Computed values

ScFe₂SnO₆ (R3, no. 146), neutral interstitial Sc, 40 atoms per supercell, pure elements as reference / r²SCAN (remark: doubtful: the reference from which the result counts may be unsound) / formation energy -1.98 eV
LiBaOH (P4/nmm), neutral H vacancy, 32-atom cell, from the pure elements / HSE06 (remark: doubtful: it includes the strain energy of another functional's geometry) / formation energy 1.27 eV
In₆N₅As (P3m1, no. 156), neutral N vacancy (site 3 of 5), 36 atoms per supercell, pure elements as reference / PBEsol / formation energy 1.66 eV
Hf₂TiMo₃N₆ (P1, no. 1), neutral Mo vacancy (site 3 of 3), 36 atoms per supercell, pure elements as reference / HSE06 (remark: doubtful: it includes the strain energy of another functional's geometry) / formation energy 0.99 eV
Ga₅AlN₃P₃ (Cm, no. 8), neutral Ga vacancy (next to 3 N and 1 P), 36 atoms per supercell, pure elements as reference / r²SCAN / formation energy 4.55 eV
GaBAs₂ (P3m1, no. 156), neutral B on the Ga site (site 1 of 3), 48 atoms per supercell, pure elements as reference / r²SCAN / formation energy 0.59 eV
Y8As4PSe3 (R-3m), neutral O interstitial, 32-atom cell, from the pure elements / MS-B86bl (remark: doubtful: it includes the strain energy of another functional's geometry) / formation energy -2.74 eV
LaBiTe (Pnma), neutral Bi-on-Te antisite, 24-atom cell, from the pure elements / SOGGA (remark: doubtful: it includes the strain energy of another functional's geometry) / formation energy 1.47 eV
HfTa₂Nb₅N₈ (P1, no. 1), neutral N vacancy (site 2 of 8), 32 atoms per supercell, pure elements as reference / SevenNet-l3i5 (machine-learned potential) / formation energy 2.05 eV
IrAl₅ (I4/mcm, no. 140), neutral interstitial Kr, supercell size: 24 atoms, chemical potential limit: Ir-rich / r2SCAN+SOC / formation energy 6.57 eV
Ti₃Si₂ (P4/mbm, no. 127), neutral interstitial N, supercell size: 30 atoms, chemical potential limit: Ti-rich / r²SCAN / formation energy -2.50 eV
Ba₂Mg₄GaSn₃ (P4̄m2, no. 115), neutral Mg vacancy (site 3 of 3), 30 atoms per supercell, pure elements as reference / HSE06 (remark: doubtful: it includes the strain energy of another functional's geometry) / formation energy 1.17 eV
LiTi3O6 (R3), neutral Ti vacancy (site 2 of 3), 40-atom cell, from the pure elements / r2SCAN+rVV10 (remark: doubtful: it includes the strain energy of another functional's geometry) / formation energy 3.14 eV
La2Pd3RuGe4 (P-4m2), neutral La vacancy, 30-atom cell, from the pure elements / optB88-vdW (remark: doubtful: it includes the strain energy of another functional's geometry) / formation energy 3.89 eV
V (Pm-3n), neutral O interstitial, 32-atom cell, from the pure elements / r²SCAN / formation energy -4.00 eV
Pt₅PdGe₂Si (Cm, no. 8), neutral Pt vacancy (site 2 of 3), 27 atoms per supercell, pure elements as reference / optB86b-vdW (remark: doubtful: it includes the strain energy of another functional's geometry) / formation energy 0.76 eV